DFT results

Calculations on the gas-phase reaction Hf(tBu)(NMe2)3 → HfH(NMe2)3 + Me2C=CH2 with ωB97M(2)//PBE0-D3(BJ) (remark: not checked against measurements) yield a ΔH‡_298K for a single step of 142.6 kJ mol⁻¹. With RPBE//rev-vdW-DF2, we obtain for adsorbed HCl on Si-terminated NiSi2(111) (remark: the same calculation in rev-vdW-DF2 missed its lab check) an adsorption energy ΔE_ads (exothermic negative) of 0.01 eV. With DFT (LDA), we obtain for polar orthorhombic (Pca21) Hf0.5Zr0.5O2 with Sr on 6.25% of the cation sites and compensating vacancies on 3.12% of the O sites (no applied stress, one SQS realization with cell contents Hf15Zr15Sr2O62) (remark: not checked against measurements) a calculated Eg (counting any defect levels) of 3.52 eV. Calculations on wurtzite GaN alloyed with Sc at 50% of the cation sites ((0001) epitaxial film, +3% biaxial strain, alloy modeled by one Ga24Sc24N48 SQS) with DFT-r2SCAN (remark: not checked against measurements) yield a unit-cell dimension a of 3.485 angstrom and a unit-cell dimension along the c axis of 4.860 angstrom. With scalar-relativistic r2SCAN, we obtain for the Al + Ta system (two neutral atoms in free space) (lowest state found, E(AB) − E(A) − E(B)) (remark: not checked against measurements) a pair interaction energy at an interatomic distance of 0.25 Å of 8969.7 eV, a pair interaction energy at an interatomic distance of 0.3 Å of 5686.0 eV, a pair interaction energy at an interatomic distance of 0.35 Å of 3789.7 eV, a pair interaction energy at an interatomic distance of 0.4 Å of 2633.4 eV, a pair interaction energy at an interatomic distance of 0.45 Å of 1881.0 eV and a pair interaction energy at an interatomic distance of 0.5 Å of 1363.0 eV. Calculations on the transition state in the aqueous cleavage of the Ti-N bond of Ti(OH)3-NHTi(OH)3 (a cluster model of the oxidised surface of a nitride of Ti) by OH⁻ (3 further explicit waters, etchant at 1 mol/L, hydrolysis; at this point: Ti-N breaks and H transfer) with B3LYP-D4/C-PCM yield a Ti–N distance to the leaving group of 3.224 angstrom and a magnitude of the imaginary wavenumber of 81 cm-1. Calculations on the gas-phase reaction NCCHO → HCN + CO with ωB97M-V//PBE0-D3(BJ) (remark: not checked against measurements) yield a heat of reaction, ΔH, at 298 K of -30.2 kJ mol⁻¹. Calculations on polar orthorhombic (Pca21) Hf0.5Zr0.5O2 with Sc on 12.5% of the cation sites and compensating vacancies on 3.12% of the O sites ((001) epitaxial film, 0% biaxial strain, alloy modeled by one Hf14Zr14Sc4O62 SQS) with r2SCAN+rVV10 yield an effective coordination number around O of 3.4 and an average bond distance of O to its bonded neighbors of 2.133 angstrom. Calculations on CH3CH2I adsorbed on Cu(111) with detailed balance with unit sticking on rev-vdW-DF2 (remark: this method missed its lab check on binding energies) yield a log10 of the thermal desorption rate constant k_des in s⁻¹ at 200 °C of 9.4, a log10 of the thermal desorption rate constant k_des in s⁻¹ at 300 °C of 10.5 and a log10 of the thermal desorption rate constant k_des in s⁻¹ at 400 °C of 11.2. With DFT-r2SCAN, we obtain for an O atom (bonded to 1 In and 2 Zn; 3.92 Å from the defect) at an O vacancy holding two H (charge +2; as one H on metal and a hydroxyl; the missing O was bonded to 2 In and 1 Ga; nearest metals Ga at 1.7 Å, In at 2.0 Å, In at 2.3 Å, In at 3.6 Å and Zn at 4.6 Å) in amorphous InGaZnO4 of low density (4.75 g/cm³) (remark: not checked against measurements; a learned potential made the glass; without the cell's charged background, about 0.2 eV higher per unit of positive charge; with the core hole its sign may differ) an O 1s BE shift (initial state only) vs. mean O BE of the defect-free film of -0.12 eV and an initial-state O 1s core-level binding energy shift relative to the same atom in the defect-free structure of -0.04 eV. With r2SCAN+rVV10, we obtain for the reaction SiMe3(NHSiMe3) → hmds* + H* (by N-H scission; SiMe3(NHSiMe3) = hexamethyldisilazane) on bare tungsten(110) (in-plane cell area 1.13 nm²) (remark: not checked against measurements) a reaction energy before product desorption, relative to the separated reactants, with the surface annealed of -1.72 eV. With scalar-relativistic r2SCAN, we obtain for the O + Hf system (two neutral atoms in free space) (best candidate found for the electronic ground state) an E_HOMO at R = 0.2 Å of -6.07 eV, an E_HOMO at R = 0.25 Å of -5.94 eV, an E_HOMO at R = 0.3 Å of -4.74 eV, an E_HOMO at R = 0.35 Å of -3.26 eV, an E_HOMO at R = 0.4 Å of -3.87 eV and an E_HOMO at R = 0.45 Å of -3.83 eV.